DFT results

SnGeO2 [P4/nmm], F substituting for O (next to 4 Ge), 1 in 16
functional: DFT (LDA)
remark: doubtful: it includes the strain energy of another functional's geometry
substitution energy E_sub: 0.5 eV

Mg7ZnS8 [Cmmm, no. 65], Bi on the Mg site (BiMg) (site 1 of 4), 1 out of 21
functional: DFT-PBEsol
substitution energy E_sub: 4.0 eV